Calculated properties

Q: What does LDA+U give for VMoF$_6$ (No. 148) (+2.25% uniaxial strain along [11-20])?
A: The maximum atom-resolved spin moment is 2.242 μ_B, the elastic strain energy is 0.765 meV atom⁻¹ and the uniaxial stress (tension positive) is 0.843 GPa.

Q: What does PET-OMat-S (machine-learned potential) give for Ti$_4$Pt$_4$Pb$_3$Si (No. 25)?
A: The E$_{form}$ is -0.6 eV/atom.

Q: What does DFT (r2SCAN) give for Mg$_2$RuGa$_3$ (No. 166) (-3% biaxial strain in the (0001) plane)?
A: The perpendicular strain ε$_⊥$ along the (0001) normal is 1.664 %.

Q: What does DFT (r2SCAN) give for Ga$_4$AlN$_2$As$_3$ (No. 160) (+1% biaxial strain in the (0001) plane, other dimensions held)?
A: The density of states N(E) averaged over approximately E$_F$ ± 0.2 eV is 0.092 states/eV per atom, the elastic strain energy is 2.297 meV atom⁻¹ and the mean in-plane stress σ$_∥$ (positive = tensile) is 1.999 GPa.

Task: estimate the optPBE-vdW result for MgNbCu4 (F-43m).
Answer: density of states N(E) averaged over approximately E$_F$ ± 0.2 eV 0.877 states/eV per atom, polycrystalline shear modulus in the Voigt-Reuss-Hill approximation 52.16 GPa, polycrystalline Young's modulus (Hill) 137.2 GPa, second-order elastic constant C$_{11}$ 175.5 GPa, second-order elastic constant C$_{12}$ 97.23 GPa and second-order elastic constant C$_{44}$ 63.24 GPa

Q: What does hybrid DFT (HSE06) give for YCo$_2$Ge$_2$ (No. 139) (+3% biaxial strain in the (001) plane, other dimensions held) (remark: without LO-TO splitting)?
A: The highest Γ-point phonon frequency is 282 1/cm.

Q: What does HSE12s give for CaNiPdSi$_2$ (No. 119)?
A: The bulk modulus B$_0$ is 113 GPa.

Q: What does r2SCAN+rVV10 give for La$_4$CuIn$_3$ (No. 25)?
A: The density of states N(E) averaged over approximately E$_F$ ± 0.2 eV is 0.831 states/eV per atom.

Q: What does DFT (PBEsol) give for ScAl$_2$GaN$_4$ (No. 25) (remark: without LO-TO splitting)?
A: The highest Γ-point phonon frequency is 696 1/cm.

Q: What does r2SCAN+D3(BJ) give for AlLuO3 (P-6m2)?
A: The average volume per atom is 14 Å³ per atom.

Task: estimate the DFT (LDA) result for TaSi (No. 187).
Answer: in-plane ρλ product 10.03 10⁻¹⁶ Ω m² and ρλ figure of merit for c-axis transport 14.76 10⁻¹⁶ Ω m²

Task: estimate the hybrid DFT (HSE06) result for HfZr$_2$TiO$_8$ (No. 121) (-1% biaxial strain in the (001) plane).
Answer: calculated band gap 5.3 eV

Task: estimate the DFT (PBEsol) result for Pt$_3$Pd$_3$Ag$_3$InGa$_2$ (No. 35).
Answer: average volume per atom 15 Å³ per atom

Task: estimate the DFT (r2SCAN) result for La2ZnGa3Al4 (P-4m2).
Answer: E$_{form}$ -0.5 eV/atom

Q: What does AM05 give for In$_5$Ga$_2$As$_3$Bi$_4$ (No. 160)?
A: The average volume per atom is 33 Å³ per atom.

Q: What does HISS give for LaScNi$_2$Sn$_2$ (No. 164) (at 1 GPa)?
A: The density of states N(E) averaged over approximately E$_F$ ± 0.2 eV is 0.292 states/eV per atom.